Computed values

| formula | symmetry | system | functional | distance from the Ce atom to its nearest neighbour, S (charge +1) [Å] | displacement of the Ce atom from the lattice site (charge +1) [Å] | distance from the Ce atom to its nearest neighbour, S (charge 0) [Å] | displacement of the Ce atom from the lattice site (charge 0) [Å] | distance from the Ce atom to its nearest neighbour, S (charge -1) [Å] | displacement of the Ce atom from the lattice site (charge -1) [Å] |
|---|---|---|---|---|---|---|---|---|---|
| Zn₄SeS₃ | P4̄3m | Ce dopant on a Zn site, ordered alloy | DD-RSH-CAM | 2.67 | 0.25 | 2.66 | 0.31 | 2.67 | 0.19 |